Computed values

When calcium hafnium oxide (space group R-3) is calculated with HSE, the calculated band gap is 6.67 eV.
When Au3Sc3Sb4 (space group I-43d) is calculated with HSEsol, the calculated band gap is 0.84 eV.
We ran r2SCAN+rVV10 on AgCs (space group Fm-3m) and found that its calculated band gap is 1.07 eV.
When magnesium gallium sulfide (space group R-3m) is calculated with G0W0 with spin-orbit coupling, the calculated band gap is 2.99 eV.
When LuSbTe3 (space group R-3m) is calculated with HSE, the calculated band gap is 0.53 eV.
When platinous iodide (space group Cmce) is calculated with HSE, the calculated band gap is 0.44 eV.
We ran r2SCAN+rVV10 on SnGa2S3 (space group P3m1) and found that its calculated band gap is 1.53 eV.
When NF3·HF (space group Cm) (nonmagnetic calculation) is calculated with r2SCAN+rVV10, the calculated band gap is 6.79 eV.
When sodium zirconium oxide (space group C2/m) (nonmagnetic calculation) is calculated with r2SCAN+U, the calculated band gap is 5.03 eV.
We ran HSE on TaAlMg2O6 (space group R3) and found that its calculated band gap is 6.28 eV.
We ran r2SCAN+U on MoTiLi2O6 (space group R3) and found that its calculated band gap is 3.03 eV.
We ran HSE on SnRaO3 (space group Pm-3m) and found that its calculated band gap is 2.17 eV.